With HSE06, we obtain for InB2 [P6/mmm] a computed band-gap energy of 0.0 eV.
With HSE06+D3, we obtain for a nanosheet of Te2As2S (two layers, parallel, Te over Te) a computed band-gap energy of 1.2 eV.
With HSE06, we obtain for LaAlY2Ag4 [P4/mmm] (1 + 1 superlattice) a computed band-gap energy of 0.0 eV.
Calculations on WNbSe2S2 [P-6m2] (2 + 2 superlattice) with rev-vdW-DF2 yield a computed band-gap energy of 0.0 eV.
Calculations on a nanosheet of ZnSnO3 (two layers, turned 180°, O over a deeper O) with r²SCAN+D3(BJ) yield a computed band-gap energy of 0.0 eV.
In experiments on BP (F-43m), the band gap is 2.0 eV (298 K). With MGGAC, we obtain for c-BP a computed band-gap energy of 1.8 eV.
With PBEsol+DMFT, we obtain for Ba2ZrNbO6 [Pmma] (2 + 2 superlattice) a computed band-gap energy of 0.0 eV.
Calculations on La2C2N4BrCl [Pm] (1 + 1 superlattice) with PBE0@PBE yield a computed band-gap energy of 6.1 eV.
With HSE06, we obtain for ZrNbMo2Si2 [Pmn21] a computed band-gap energy of 0.0 eV.
Calculations on LaAmI6 [P-6] (1 + 1 superlattice) with HSE06 (remark: doubtful) yield a computed band-gap energy of 0.6 eV.
With r²SCAN, we obtain for TaNbPd [P4/mbm] (1 + 1 superlattice) a computed band-gap energy of 0.0 eV.
With HSE06, we obtain for PdCuSe4 [P2/m] a computed band-gap energy of 0.0 eV.